Within r2SCAN+rVV10 with HSE06 band edges, a tetragonal ZnSnSb<sub>2</sub> (110)/cubic InSb (110) stack (remark: not checked against measurements) is found to have a valence band step from InSb to ZnSnSb<sub>2</sub> of 0.06 eV and a conduction band step from InSb to ZnSnSb<sub>2</sub> of 0.34 eV.
Within r2SCAN+rVV10 with dielectric-dependent hybrid r2SCAN band edges, I-42d CuInSe2(110) on I-42d MgGeAs2(110) (remark: not checked against measurements) is found to have a valence band step from MgGeAs<sub>2</sub> to CuInSe<sub>2</sub> of 0.05 eV and a conduction band step from MgGeAs<sub>2</sub> to CuInSe<sub>2</sub> of -0.85 eV.
P-4m2 InGaAs2(100) [zincblende (110)] on P-4m2 AlInAs2(100) [zincblende (110)] was studied in r2SCAN+rVV10 with HSE06 band edges (remark: not checked against measurements), where its valence band step from AlInAs<sub>2</sub> to InGaAs<sub>2</sub> equals 0.31 eV and its conduction band step from AlInAs<sub>2</sub> to InGaAs<sub>2</sub> equals -0.53 eV.
a tetragonal ZrO<sub>2</sub> (001)/tetragonal HfGeO<sub>4</sub> (001) stack was studied in r2SCAN+rVV10 with HSE06 band edges, where its valence band step from HfGeO<sub>4</sub> to ZrO<sub>2</sub> equals 0.22 eV and its conduction band step from HfGeO<sub>4</sub> to ZrO<sub>2</sub> equals -0.33 eV.
an orthorhombic BaZnOS (010)/orthorhombic RuAl<sub>2</sub> (001) stack was studied in r2SCAN+rVV10 with HSE06 band edges, where its valence band step from RuAl<sub>2</sub> to BaZnOS equals -3.00 eV and its conduction band step from RuAl<sub>2</sub> to BaZnOS equals -0.21 eV.
an orthorhombic SrTa<sub>2</sub>O<sub>6</sub> (100)/cubic LaAlO<sub>3</sub> (110) stack was studied in r2SCAN+rVV10 with HSE06 band edges, where its valence band step from LaAlO<sub>3</sub> to SrTa<sub>2</sub>O<sub>6</sub> equals -0.67 eV and its conduction band step from LaAlO<sub>3</sub> to SrTa<sub>2</sub>O<sub>6</sub> equals -0.74 eV.
an orthorhombic InGaN<sub>2</sub> (010) [wurtzite (10-10)]/orthorhombic MgNb<sub>2</sub>O<sub>6</sub> (100) stack was studied in r2SCAN+rVV10 with HSE06 band edges, where its valence band step from MgNb<sub>2</sub>O<sub>6</sub> to InGaN<sub>2</sub> equals 2.17 eV and its conduction band step from MgNb<sub>2</sub>O<sub>6</sub> to InGaN<sub>2</sub> equals -1.42 eV.
Within r2SCAN+rVV10 with HSE06 band edges, a trigonal Si<sub>3</sub>N<sub>4</sub> (10-10)/orthorhombic BiTaO<sub>4</sub> (010) stack is found to have a valence band step from BiTaO<sub>4</sub> to Si<sub>3</sub>N<sub>4</sub> of 0.73 eV and a conduction band step from BiTaO<sub>4</sub> to Si<sub>3</sub>N<sub>4</sub> of 2.66 eV.
Within r2SCAN+rVV10 with HSE06 band edges, a tetragonal GeO<sub>2</sub> (101)/tetragonal AgGaS<sub>2</sub> (101) stack is found to have a valence band step from AgGaS<sub>2</sub> to GeO<sub>2</sub> of -2.64 eV and a conduction band step from AgGaS<sub>2</sub> to GeO<sub>2</sub> of -1.16 eV.
an orthorhombic Cs<sub>2</sub>S<sub>3</sub> (010)/tetragonal AlInP<sub>2</sub> (001) [zincblende (100)] stack was studied in r2SCAN+rVV10 with HSE06 band edges, where its valence band step from AlInP<sub>2</sub> to Cs<sub>2</sub>S<sub>3</sub> equals -0.19 eV and its conduction band step from AlInP<sub>2</sub> to Cs<sub>2</sub>S<sub>3</sub> equals 0.04 eV.
Within hybrid DFT (HSE06), a tetragonal AgGaTe<sub>2</sub> (110)/tetragonal CdZnTe<sub>2</sub> (112) [zincblende (110)] stack, coincidence cell 2 (remark: not checked against measurements) is found to have a valence band step from CdZnTe<sub>2</sub> to AgGaTe<sub>2</sub> of 0.21 eV and a conduction band step from CdZnTe<sub>2</sub> to AgGaTe<sub>2</sub> of -0.26 eV.
Within r2SCAN+rVV10 with HSE06 band edges, an orthorhombic ScAlN<sub>2</sub> (100) [wurtzite (11-20)]/trigonal Ba<sub>5</sub>Ta<sub>4</sub>O<sub>15</sub> (0001) stack is found to have a valence band step from Ba<sub>5</sub>Ta<sub>4</sub>O<sub>15</sub> to ScAlN<sub>2</sub> of 3.14 eV and a conduction band step from Ba<sub>5</sub>Ta<sub>4</sub>O<sub>15</sub> to ScAlN<sub>2</sub> of 3.01 eV.
a tetragonal CuInS<sub>2</sub> (110)/cubic CuCl (110) stack was studied in r2SCAN+rVV10 (remark: this method missed its lab check), where its valence band step from CuCl to CuInS<sub>2</sub> equals -0.40 eV and its conduction band step from CuCl to CuInS<sub>2</sub> equals -0.95 eV.
Within r2SCAN+rVV10 with HSE06 band edges, I4/mmm OsAl2(101) on Ia-3 Mg3P2(110) is found to have a valence band step from Mg<sub>3</sub>P<sub>2</sub> to OsAl<sub>2</sub> of 1.51 eV and a conduction band step from Mg<sub>3</sub>P<sub>2</sub> to OsAl<sub>2</sub> of 0.31 eV.
a monoclinic Y<sub>2</sub>SiO<sub>5</sub> (11-1)/monoclinic Te<sub>2</sub>O<sub>5</sub> (100) stack was studied in r2SCAN+rVV10 with HSE06 band edges, where its valence band step from Te<sub>2</sub>O<sub>5</sub> to Y<sub>2</sub>SiO<sub>5</sub> equals 0.87 eV and its conduction band step from Te<sub>2</sub>O<sub>5</sub> to Y<sub>2</sub>SiO<sub>5</sub> equals 4.09 eV.
a tetragonal InGaAs<sub>2</sub> (100) [zincblende (110)]/tetragonal AlInP<sub>2</sub> (100) [zincblende (110)] stack, coincidence cell 2 was studied in r2SCAN+rVV10 with HSE06 band edges (remark: not checked against measurements), where its valence band step from AlInP<sub>2</sub> to InGaAs<sub>2</sub> equals 0.86 eV and its conduction band step from AlInP<sub>2</sub> to InGaAs<sub>2</sub> equals -0.77 eV.
Within r2SCAN+rVV10 with HSE06 band edges, a trigonal CaMg<sub>2</sub>Sb<sub>2</sub> (0001)/orthorhombic Sb<sub>2</sub>Se<sub>3</sub> (100) stack is found to have a valence band step from Sb<sub>2</sub>Se<sub>3</sub> to CaMg<sub>2</sub>Sb<sub>2</sub> of 1.20 eV and a conduction band step from Sb<sub>2</sub>Se<sub>3</sub> to CaMg<sub>2</sub>Sb<sub>2</sub> of 1.04 eV.
F-43m AlP(110) on C2/m In2Ge2O7(110) was studied in r2SCAN+rVV10 with HSE06 band edges, where its valence band step from In<sub>2</sub>Ge<sub>2</sub>O<sub>7</sub> to AlP equals 3.04 eV and its conduction band step from In<sub>2</sub>Ge<sub>2</sub>O<sub>7</sub> to AlP equals 1.43 eV.
Within r2SCAN+rVV10 with HSE06 band edges, a rhombohedral MoS<sub>2</sub> (0001)/hexagonal Na<sub>3</sub>P (0001) stack is found to have a valence band step from Na<sub>3</sub>P to MoS<sub>2</sub> of -0.71 eV and a conduction band step from Na<sub>3</sub>P to MoS<sub>2</sub> of -0.46 eV.
Within r2SCAN+rVV10 with HSE06 band edges, P63/mmc InSe(0001) on I-42d CdGeAs2(110) is found to have a valence band step from CdGeAs<sub>2</sub> to InSe of -0.59 eV and a conduction band step from CdGeAs<sub>2</sub> to InSe of 0.08 eV.
Within r2SCAN+rVV10 with HSE06 band edges, a monoclinic SrBi<sub>2</sub>O<sub>4</sub> (100)/rhombohedral RbNdS<sub>2</sub> (10-14) stack (remark: 4f levels left out) is found to have a valence band step from RbNdS<sub>2</sub> to SrBi<sub>2</sub>O<sub>4</sub> of -0.38 eV and a conduction band step from RbNdS<sub>2</sub> to SrBi<sub>2</sub>O<sub>4</sub> of 0.08 eV.
a cubic SiC<sub>2</sub>N<sub>4</sub> (100)/orthorhombic Ba<sub>2</sub>ZnAs<sub>2</sub> (010) stack was studied in r2SCAN+rVV10 with HSE06 band edges, where its valence band step from Ba<sub>2</sub>ZnAs<sub>2</sub> to SiC<sub>2</sub>N<sub>4</sub> equals -3.09 eV and its conduction band step from Ba<sub>2</sub>ZnAs<sub>2</sub> to SiC<sub>2</sub>N<sub>4</sub> equals 1.36 eV.
F-43m CdS(100) on F-43m InAs(100), fit 4 was studied in r2SCAN+rVV10 with dielectric-dependent hybrid r2SCAN band edges, where its valence band step from InAs to CdS equals -1.27 eV.
a hexagonal CuScO<sub>2</sub> (10-10)/trigonal SnSe<sub>2</sub> (0001) stack was studied in r2SCAN+rVV10 with HSE06 band edges, where its valence band step from SnSe<sub>2</sub> to CuScO<sub>2</sub> equals 0.33 eV and its conduction band step from SnSe<sub>2</sub> to CuScO<sub>2</sub> equals 2.71 eV.